compound & symmetry & case & method & result \\
\hline
AuCu3 & I4/mmm & +4.5% uniaxial strain along [001] & EAM (force field) & total energy per atom referenced to zero strain 7.042 meV atom⁻¹; uniaxial stress (tension positive) 4.043 GPa \\
Cd$_4$HgO$_5$ & C2/m, monoclinic & (001) biaxial strain, ε = +3.6% & SevenNet-0 (machine-learned potential) & total energy per atom referenced to zero strain 12.07 meV atom⁻¹; direction-averaged in-plane stress σ$_{ip}$ (positive for tension) 3.112 GPa \\
pyrite-type PbO$_2$ & Pa$\bar{3}$, cubic & uniaxial ε_[111] = +3%, ε$_⊥$ = 0 & DFT-LDA & total energy per atom referenced to zero strain 8.197 meV atom⁻¹; uniaxial stress (tension positive) 7.240 GPa \\
Ta11W & Cmmm & +3% biaxial strain in the (001) plane & PET-OMAD-S (machine-learned potential) & total energy per atom referenced to zero strain 12.85 meV atom⁻¹; direction-averaged in-plane stress σ$_{ip}$ (positive for tension) 4.291 GPa \\